DFT results

r²SCAN on r²SCAN+rVV10 geometries run on bare AlN(101̄0) surface, N atom (in C9H24HfN3; bonded to 2 C and Hf) of reacted Hf(NEtMe)4 (split into C9H24HfN3 (on Al and N) and C3H8N (on Al)), coverage 0.59 per nm² (remark: other products may be lower) finished: Bader charge on N in the ground state = -1.28 e, Bader charge on core-ionised N, counting the hole's positive charge = -1.21 e, extra electrons in the adsorbate's Bader volumes with the core hole relative to the ground state (overestimate of charge transfer) = 0.26